Calculated properties

compound, case, theory, remark, turning-point distance for a collision energy of 1000 eV [Å], turning-point distance for a collision energy of 3000 eV [Å]
isolated neutral Co–Zn diatomic system, "lowest-energy electronic solution found, head-on encounter, energy as ECM", scalar-relativistic LDA, not checked against measurements, 0.532, 0.3801